Computed values

With r2SCAN meta-GGA, we obtain for CdAlGe3Si3AsS in Cm a r2SCAN-BTE phonon thermal conductivity at 300 K, maximised over all directions of 19.15 W/mK and a relative increase in r²SCAN κ_lat at T = 300 K on removing phonon-isotope scattering of 7.4 %.

With r²SCAN+rVV10, we obtain for S1 Se5 in #5 (temperature: 300) a r2SCAN-BTE phonon thermal conductivity at 300 K, maximised over all directions of 2.94 W/mK, a directionally averaged lattice thermal conductivity κl at 300 K for a monoisotopic composition (Peierls–Boltzmann equation, r2SCAN) of 1.50 W/mK, a 4ph scattering rate Γ_4ph normalised by the total rate for heat-carrying modes at 300 K (BTE with r2SCAN force constants) of 10.1 %, a phonon mean free path at 50% cumulative lattice thermal conductivity at 300 K (BTE, r2SCAN) of 10.4 nm, a lattice thermal conductivity along the a axis at 300 K from the Boltzmann transport equation with r2SCAN of 0.80 W/mK and a component of the lattice thermal conductivity tensor along b at 300 K (DFT-r2SCAN, BTE) of 0.69 W/mK.

With r2SCAN meta-GGA, we obtain for La1 O2 Sm1 Te1 in #156 (temperature: 300) a r2SCAN-BTE phonon thermal conductivity at 300 K, maximised over all directions of 8.01 W/mK, a directionally averaged lattice thermal conductivity κl at 300 K for a monoisotopic composition (Peierls–Boltzmann equation, r2SCAN) of 7.81 W/mK, a 4ph scattering rate Γ_4ph normalised by the total rate for heat-carrying modes at 300 K (BTE with r2SCAN force constants) of 6.0 %, a phonon mean free path at 50% cumulative lattice thermal conductivity at 300 K (BTE, r2SCAN) of 30.6 nm, a lattice thermal conductivity along the a axis at 300 K from the Boltzmann transport equation with r2SCAN of 7.41 W/mK and a component of the lattice thermal conductivity tensor along b at 300 K (DFT-r2SCAN, BTE) of 7.41 W/mK.

With r2SCAN meta-GGA, we obtain for LaNbO3(TeO3) in P-1 a r2SCAN-BTE phonon thermal conductivity at 300 K, maximised over all directions of 3.79 W/mK.

With r²SCAN+rVV10, we obtain for Au1 Cu1 Dy2 Se3 Sr2 Te3 in #11 (temperature: 300) a r2SCAN-BTE phonon thermal conductivity at 300 K, maximised over all directions of 0.84 W/mK, a directionally averaged lattice thermal conductivity κl at 300 K for a monoisotopic composition (Peierls–Boltzmann equation, r2SCAN) of 0.59 W/mK, a 4ph scattering rate Γ_4ph normalised by the total rate for heat-carrying modes at 300 K (BTE with r2SCAN force constants) of 20.0 %, a phonon mean free path at 50% cumulative lattice thermal conductivity at 300 K (BTE, r2SCAN) of 4.2 nm, a lattice thermal conductivity along the a axis at 300 K from the Boltzmann transport equation with r2SCAN of 0.54 W/mK and a component of the lattice thermal conductivity tensor along b at 300 K (DFT-r2SCAN, BTE) of 0.84 W/mK.

With r2SCAN meta-GGA, we obtain for VCr2MnAl in R3m (temperature: 300) (remark: without scattering by spins) a r2SCAN-BTE phonon thermal conductivity at 300 K, maximised over all directions of 44.84 W/mK, a directionally averaged lattice thermal conductivity κl at 300 K for a monoisotopic composition (Peierls–Boltzmann equation, r2SCAN) of 46.47 W/mK, a lattice thermal conductivity along the a axis at 300 K from the Boltzmann transport equation with r2SCAN of 44.84 W/mK, a component of the lattice thermal conductivity tensor along b at 300 K (DFT-r2SCAN, BTE) of 44.84 W/mK and a c-axis lattice thermal conductivity at 300 K from the Boltzmann transport equation with r2SCAN of 41.20 W/mK.

With r2SCAN meta-GGA, we obtain for In1 Na1 Te2 in #122 (temperature: 300) a r2SCAN-BTE phonon thermal conductivity at 300 K, maximised over all directions of 0.74 W/mK, a directionally averaged lattice thermal conductivity κl at 300 K for a monoisotopic composition (Peierls–Boltzmann equation, r2SCAN) of 0.73 W/mK, a proportion of the scattering of heat-conducting phonons due to four-phonon processes at 300 K with the r²SCAN meta-GGA of 27 %, a phonon mean free path at 50% cumulative lattice thermal conductivity at 300 K (BTE, r2SCAN) of 7.6 nm, a lattice thermal conductivity along the a axis at 300 K from the Boltzmann transport equation with r2SCAN of 0.74 W/mK and a component of the lattice thermal conductivity tensor along b at 300 K (DFT-r2SCAN, BTE) of 0.74 W/mK.

Calculations on AlAsO4 in I41md with r2SCAN meta-GGA yield a r2SCAN-BTE phonon thermal conductivity at 300 K, maximised over all directions of 31.06 W/mK.

Calculations on Cs1 Sb1 Te4 in #2 (temperature: 300) with r²SCAN+rVV10 yield a r2SCAN-BTE phonon thermal conductivity at 300 K, maximised over all directions of 0.52 W/mK, a directionally averaged lattice thermal conductivity κl at 300 K for a monoisotopic composition (Peierls–Boltzmann equation, r2SCAN) of 0.34 W/mK, a 4ph scattering rate Γ_4ph normalised by the total rate for heat-carrying modes at 300 K (BTE with r2SCAN force constants) of 20.5 %, a phonon mean free path at 50% cumulative lattice thermal conductivity at 300 K (BTE, r2SCAN) of 2.7 nm, a lattice thermal conductivity along the a axis at 300 K from the Boltzmann transport equation with r2SCAN of 0.51 W/mK and a component of the lattice thermal conductivity tensor along b at 300 K (DFT-r2SCAN, BTE) of 0.24 W/mK.

With r2SCAN meta-GGA, we obtain for Be1 O2 Zn1 in #122 (temperature: 300) a r2SCAN-BTE phonon thermal conductivity at 300 K, maximised over all directions of 28.23 W/mK, a directionally averaged lattice thermal conductivity κl at 300 K for a monoisotopic composition (Peierls–Boltzmann equation, r2SCAN) of 28.20 W/mK, a 4ph scattering rate Γ_4ph normalised by the total rate for heat-carrying modes at 300 K (BTE with r2SCAN force constants) of 4.2 %, a phonon mean free path at 50% cumulative lattice thermal conductivity at 300 K (BTE, r2SCAN) of 156.0 nm, a lattice thermal conductivity along the a axis at 300 K from the Boltzmann transport equation with r2SCAN of 28.23 W/mK and a component of the lattice thermal conductivity tensor along b at 300 K (DFT-r2SCAN, BTE) of 28.23 W/mK.

Calculations on MgZnSb4 in Pc (temperature: 300) with r2SCAN meta-GGA yield a r2SCAN-BTE phonon thermal conductivity at 300 K, maximised over all directions of 5.25 W/mK, a directionally averaged lattice thermal conductivity κl at 300 K for a monoisotopic composition (Peierls–Boltzmann equation, r2SCAN) of 4.60 W/mK, a 4ph scattering rate Γ_4ph normalised by the total rate for heat-carrying modes at 300 K (BTE with r2SCAN force constants) of 11.3 %, a phonon mean free path at 50% cumulative lattice thermal conductivity at 300 K (BTE, r2SCAN) of 167.0 nm, a lattice thermal conductivity along the a axis at 300 K from the Boltzmann transport equation with r2SCAN of 5.25 W/mK and a component of the lattice thermal conductivity tensor along b at 300 K (DFT-r2SCAN, BTE) of 4.43 W/mK.

Calculations on Ba1 Ge1 Hg1 Sr1 in #216 (temperature: 300) with r2SCAN meta-GGA yield a r2SCAN-BTE phonon thermal conductivity at 300 K, maximised over all directions of 0.66 W/mK, a directionally averaged lattice thermal conductivity κl at 300 K for a monoisotopic composition (Peierls–Boltzmann equation, r2SCAN) of 0.66 W/mK, a 4ph scattering rate Γ_4ph normalised by the total rate for heat-carrying modes at 300 K (BTE with r2SCAN force constants) of 11.6 %, a phonon mean free path at 50% cumulative lattice thermal conductivity at 300 K (BTE, r2SCAN) of 5.2 nm, a lattice thermal conductivity along the a axis at 300 K from the Boltzmann transport equation with r2SCAN of 0.66 W/mK and a component of the lattice thermal conductivity tensor along b at 300 K (DFT-r2SCAN, BTE) of 0.66 W/mK.

Calculations on Bi1 Sc1 Se3 in #11 with r²SCAN+rVV10 yield a r2SCAN-BTE phonon thermal conductivity at 300 K, maximised over all directions of 2.86 W/mK.

Calculations on PbPd3O8 in Pm (temperature: 300) with r2SCAN meta-GGA yield a r2SCAN-BTE phonon thermal conductivity at 300 K, maximised over all directions of 42.58 W/mK, a directionally averaged lattice thermal conductivity κl at 300 K for a monoisotopic composition (Peierls–Boltzmann equation, r2SCAN) of 18.84 W/mK, a 4ph scattering rate Γ_4ph normalised by the total rate for heat-carrying modes at 300 K (BTE with r2SCAN force constants) of 6.9 %, a phonon mean free path at 50% cumulative lattice thermal conductivity at 300 K (BTE, r2SCAN) of 43.7 nm, a lattice thermal conductivity along the a axis at 300 K from the Boltzmann transport equation with r2SCAN of 2.61 W/mK and a component of the lattice thermal conductivity tensor along b at 300 K (DFT-r2SCAN, BTE) of 42.58 W/mK.

Calculations on Y3TaO7 in C2221 with r2SCAN meta-GGA yield a r2SCAN-BTE phonon thermal conductivity at 300 K, maximised over all directions of 3.16 W/mK and a r2SCAN lattice thermal conductivity to linear CTE ratio κL/α at 300 K of 0.60 MW/m.

Calculations on Cu2CdGeTe4 in I-42m with r²SCAN+rVV10 yield a r2SCAN-BTE phonon thermal conductivity at 300 K, maximised over all directions of 5.54 W/mK.